First-principles data

With collision-limit rate theory on CCSD(T)//ωB97X-D3(BJ), we obtain for the vapor-phase ligand metathesis of TaH3Br2 with BH3 giving TaH4Br and BH2Br (remark: not checked against measurements; no saddle was found, and the real rate may be far lower; the pair may be trapped as a complex) a base-10 logarithm of an upper limit to the limiting high-pressure rate constant k∞ in cm³ molecule⁻¹ s⁻¹ at 100 °C of -26.4, a base-10 logarithm of an upper limit to the limiting high-pressure rate constant k∞ in cm³ molecule⁻¹ s⁻¹ at 200 °C of -22.5, a base-10 logarithm of an upper limit to the limiting high-pressure rate constant k∞ in cm³ molecule⁻¹ s⁻¹ at 300 °C of -20.0 and a base-10 logarithm of an upper limit to the limiting high-pressure rate constant k∞ in cm³ molecule⁻¹ s⁻¹ at 400 °C of -18.2.
With collision-limit rate theory on PW6B95-D3(BJ)//ωB97X-D3(BJ), we obtain for the gas-phase ligand exchange Co(Me-amd)2 + Zn(C2H5)2 → Co(Me-amd)(C2H5) + Zn(Me-amd)(C2H5) (Me-amd: N,N'-dimethylacetamidinate) (remark: not checked against measurements; no saddle was found, and the real rate may be far lower; a ground state's spin is unsure) a base-10 logarithm of an upper limit to the limiting high-pressure rate constant k∞ in cm³ molecule⁻¹ s⁻¹ at 100 °C of -16.9, a base-10 logarithm of an upper limit to the limiting high-pressure rate constant k∞ in cm³ molecule⁻¹ s⁻¹ at 200 °C of -15.1, a base-10 logarithm of an upper limit to the limiting high-pressure rate constant k∞ in cm³ molecule⁻¹ s⁻¹ at 300 °C of -13.9 and a base-10 logarithm of an upper limit to the limiting high-pressure rate constant k∞ in cm³ molecule⁻¹ s⁻¹ at 400 °C of -13.0.
Calculations on the abstraction reaction OH + Sn(N(CH3)2)4 → Sn(CH3NCH2)(N(CH3)2)3 + H2O (gas phase) with collision theory for hard spheres 5 Å across (remark: not checked against measurements; no saddle was found, and the real rate may be far lower) yield a base-10 logarithm of an upper limit to the limiting high-pressure rate constant k∞ in cm³ molecule⁻¹ s⁻¹ at 100 °C of -9.3, a base-10 logarithm of an upper limit to the limiting high-pressure rate constant k∞ in cm³ molecule⁻¹ s⁻¹ at 200 °C of -9.2, a base-10 logarithm of an upper limit to the limiting high-pressure rate constant k∞ in cm³ molecule⁻¹ s⁻¹ at 300 °C of -9.2 and a base-10 logarithm of an upper limit to the limiting high-pressure rate constant k∞ in cm³ molecule⁻¹ s⁻¹ at 400 °C of -9.1.
Calculations on the gas-phase protolysis CuI + CH3CH(CH3)OH → Cu(CH3CH(CH3)O) + HI with collision-limit rate theory on PBE0-D3(BJ)//ωB97X-D3(BJ) (remark: the same calculation in ωB97M-V missed its lab check on rates; no saddle was found, and the real rate may be far lower; the pair may be trapped as a complex) yield a base-10 logarithm of an upper limit to the limiting high-pressure rate constant k∞ in cm³ molecule⁻¹ s⁻¹ at 100 °C of -33.5, a base-10 logarithm of an upper limit to the limiting high-pressure rate constant k∞ in cm³ molecule⁻¹ s⁻¹ at 200 °C of -28.6, a base-10 logarithm of an upper limit to the limiting high-pressure rate constant k∞ in cm³ molecule⁻¹ s⁻¹ at 300 °C of -25.4 and a base-10 logarithm of an upper limit to the limiting high-pressure rate constant k∞ in cm³ molecule⁻¹ s⁻¹ at 400 °C of -23.1.